First-principles data

[r2SCAN+rVV10//rev-vdW-DF2] Co(CO)2* → Co(CO)* + CO* on Co(0001) (remark: this method puts whole depositions too far uphill): reaction energy with each species adsorbed separately = 0.16 eV
[rev-vdW-DF2//r2SCAN+rVV10] clean Cu(111), full inhibitor layer of 1-hexene (bound by BuCHCH2 → C6H11* + ½ H2), 1.48 nm² supercell, coverage of 2.7 molecules/nm² (remark: r2SCAN+rVV10 missed its lab check on layers' densities and losses; the full layer is unfavourable at 200 °C and 100 Pa): mean per-molecule reaction energy (ΔE) = 0.02 eV, reaction energy for re-adsorption of the most weakly bound molecule = 0.05 eV
[rev-vdW-DF2] reaction MoCp(CO)2(NO)* → MoCp(CO)(NO)* + CO* on Mo(110) (remark: this method missed its lab check; it probably has a faster way to split): activation barrier relative to the adsorbed reactant = 0.55 eV, transition-state energy referenced to the vapour-phase reactant = -5.59 eV
[HSE06-D3(BJ)//r2SCAN+rVV10] amorphous SiO2 with 4.1 OH/nm², Mo(CO)6 adsorbed on a full inhibitor layer of (dimethylamino)trimethylsilane (bound by SiMe3(NMe2) + H* → SiC3H9* + C2H7N; 2.8 per nm²), less one molecule per cell,, surface cell area 1.45 nm² (remark: not checked against measurements; one patch of a glass that a learned potential made; the slab has a lower form): adsorption energy for molecular (undissociated) adsorption, negative if favourable = -0.69 eV
[BEEF-vdW on rescaled rev-vdW-DF2 geometries] substitutional Cu at a site 2.2 Å below the W(110) surface (remark: the same calculation in rev-vdW-DF2 missed its lab check on pure metals): E_f(Cu_W) with respect to solid Cu and W = 1.47 eV, E_segr from a like site at 4.4 Å depth to this site (negative if exothermic) = -0.04 eV
[r2SCAN+rVV10] Cu2O(100) with 5.6×10¹⁴ cm⁻² bridging OH (copper native oxide model), reaction Hacac → acac* + H* (by O-H scission; Hacac = acetylacetone (enol)), surface cell area 1.43 nm² (remark: not checked against measurements): ΔEr for forming the adsorbed products from the non-interacting reactants, with the surface annealed = -1.00 eV
[HSE06 on r2SCAN geometries] amorphous gallium-zinc oxide (2:1 Ga:Zn), Ga atom (bonded to 5 O; 3.55 Å from the defect) at interstitial H (charge -1; as a hydroxyl; nearest metals Zn at 2.4 Å, Zn at 2.5 Å, Zn at 2.6 Å, Zn at 2.8 Å and Ga at 2.8 Å) (remark: such values missed their lab check; a learned potential made the glass; metals trap two of the electrons, and in HSE06 such forms are almost never as stable as charge +1; includes a lasting rearrangement of the glass): NQCC C_Q for Ga-71 = -17.3 MHz
[r2SCAN+rVV10] hydroxylated monoclinic ZrO2(-111), with 4.5 bridging OH per nm², surface O atom (bonded to 3 Zr, and to Si of the adsorbate; 0.7 Å below the adsorbate-free surface's top heavy atom) beside reacted SiH2Cl2 (split into SiH2 (on O) and 2 × Cl (on Zr)), coverage 0.75 per nm² (remark: other products may be lower): O-Zr bond length (min) = 2.23 Å, largest bonded O–Zr distance = 2.57 Å, surface–adsorbate O–Si bond length = 1.66 Å